First-principles data

compound	symmetry	theory	remark	magnetic moment per atom [Bohr magnetons per atom]
intermetallic FePb	No. 65	AM05	-	1.19
MnFeAl	P4/nmm	r²SCAN	doubtful: it relaxed to a cell whose proportions differ from the given one's by over 8%	1.44